* gaseous triphenylbismuth (BiPh3), C atom (bonded to 2 C and Bi; one of 3 alike), isolated molecule: RPBE ΔSCF on r²SCAN+rVV10 geometries (remark: its lab check passed, but lacked some of these elements) core-level C 1s binding energy (from the vacuum level, calibrated to one measured line) 289.13 eV, core-level C 1s binding-energy shift (relative to C bonded to 4 H in gaseous CH4) -1.71 eV
* cubic Cu (Fm-3m, no. 225), pair of boron and carbon interstitials, 108-site supercell, 1.56 Å apart, sharing 2 host neighbours, B beside 6 Cu, C beside 6 Cu: RPBE on rescaled r²SCAN geometries (remark: not checked against measurements; the lone B has another site of nearly the same energy) binding energy (positive if they attract) 0.330 eV
* Cl⁻ production by DEA to gas-phase PtCl2(CO)2 with PtCl(CO)2 as the neutral fragment: B2GP-PLYP-D3(BJ)//ωB97X-D3(BJ) (remark: not checked against measurements) thermochemical threshold energy at 0 K -0.16 eV
* MoAl5 (P6322), r2SCAN structure: r²SCAN + Boltzmann transport with a constant mean free path (remark: this method missed its lab check) apparent carrier density from the size of the mean Hall coefficient at 295 K 2.01 ×10²² cm⁻³, Hall mobility at 295 K per nm of mean free path 1.22 cm²/(V s)
* Pt(111) (clean surface), Mo atom (in MoO2; bonded to 2 O, and to 4 Pt of the surface) of the adsorbed product of the step MoO2Cl* → MoO2* + Cl* (earlier: MoO2Cl2 dissociates at its bond to Cl), coverage 0.94 per nm²: PBEsol ΔSCF on r²SCAN+rVV10 geometries (remark: its lab check passed, but had no case like this; the program warned about the relaxation's electronic state; its calibration, in a metal, may not carry over; the product may have lower forms; less sure for a transition metal in a compound) core-level Mo 3d5/2 binding energy (from the Fermi level, calibrated to one measured line) 229.12 eV
* P21/c ZrO2 with 3.12% of the cations replaced by Mg and 3.12% by Mo, stress-free, one quasi-random Zr30MgMoO64 cell: HSE (remark: not checked against measurements) calculated band gap (counting any defect levels) 3.19 eV
* amorphous Ga2O3, Ga atom (bonded to 5 O at 1.91 to 2.09 Å), defect-free, quenched sample 1: r²SCAN with semicore states (remark: such values missed their lab check; a learned potential made the glass) quadrupole coupling C_Q of ⁷¹Ga -20.1 MHz
* monoclinic (P21/c) HfO2 with Si on 12.5% of the cation sites, with the dopants clustered on neighbouring sites, stress-free, Hf28Si4O64 cell: r²SCAN+rVV10 (remark: the monoclinic phase is strongly distorted) mean static permittivity (at fixed strain) 22.6, lowest principal static permittivity (at fixed strain) 15.7, middle principal static permittivity (at fixed strain) 18.7, highest principal static permittivity (at fixed strain) 33.5
* amorphous InGaZnO4 of low density (5.53 g/cm³), Ga atom (bonded to 4 O; 3.98 Å from the defect) at an O vacancy holding one H (charge -1; as H on metal; the missing O was bonded to 3 In and 1 Ga; nearest metals Ga at 1.9 Å, In at 2.6 Å, In at 2.7 Å, In at 3.1 Å and Ga at 3.2 Å): HSE06 on r²SCAN geometries (remark: such values missed their lab check; a learned potential made the glass; metals trap two of the electrons, and in HSE06 such forms are almost never as stable as charge +1; includes a lasting rearrangement of the glass; the sign means little, as η is near 1) quadrupole coupling C_Q of ⁷¹Ga -22.0 MHz
* amorphous SiO2 with 4.1 OH per nm², reaction O-H* + SiH3(NSi2H6) → O-SiH2(NSi2H6)* + H2 (first ligand exchange), 1.45 nm² cell: RPBE//r²SCAN+rVV10 (remark: r2SCAN+rVV10 missed its lab check on barriers; one patch of a glass that a learned potential made) activation barrier (from the adsorbed state) 1.03 eV, transition-state energy (relative to the separated reactants) 1.60 eV, reverse barrier (from the adsorbed products) 2.27 eV, overall barrier (largest rise from any state to a later one, desorption included) 1.60 eV
* gas-phase reaction IrCl(CO)2 + H2 → IrH(CO)2 + HCl: transition-state theory on PBE0-D3(BJ) (remark: not checked against measurements; the saddle lies below the separated products; oxidative addition wasn't searched) log10 of the rate per molecule in s⁻¹ under 100 Pa of the co-reactant (200 °C) -2.9, log10 of the rate per molecule in s⁻¹ under 100 Pa of the co-reactant (300 °C) -0.9, log10 of the rate per molecule in s⁻¹ under 100 Pa of the co-reactant (400 °C) 0.5
* an isolated pair of neutral Zr and Te atoms, lowest electronic state found: scalar-relativistic r²SCAN energy of the next electron configuration found above the lowest (2.4 Å apart) 0.11 eV
* bare TiN(100) surface, surface Ti atom (bonded to 5 N, and to O of the adsorbate; 0.1 Å below the adsorbate-free surface's top heavy atom) beside intact adsorbed MeOH, coverage 0.86 per nm²: PBEsol ΔSCF on r²SCAN+rVV10 geometries (remark: its lab check passed, but had no case like this) core-level Ti 2p3/2 binding-energy shift (relative to the substrate's own line) 0.13 eV
* the gas-phase protolysis Co(CH2CHCH2)(CO)3 + CH3OH → Co(CH3O)(CO)3 + CH3CHCH2: ωB97X-D3(BJ) reaction entropy at 298 K and 1 bar 73.4 J/(mol K), zero-point contribution to the reaction enthalpy -12.4 kJ/mol
* In segregant at the Ta-terminated Cu(111)/WC-type TaN(0001) coincidence interface, substituting for Cu 1.1 Å from the interface plane, one solute atom per 0.66 nm², matched at 4:3 surface cells, rotated by 30°, TaN strained by -0.6% and -0.6%: r²SCAN (remark: not checked against measurements; an idealized interface, with no sites tried inside the TaN) segregation energy from a substitutional site in bulk Cu (negative if bound) 0.07 eV
* wurtzite-type AlN with Sc substituting 41.7% of the cations in c-axis-oriented columns, stress-free, Al28Sc20N48 cell, lowest unconstrained path found for polarization reversal in 48 formula units: r²SCAN+rVV10 (remark: not checked against measurements) switching barrier 56.3 meV per formula unit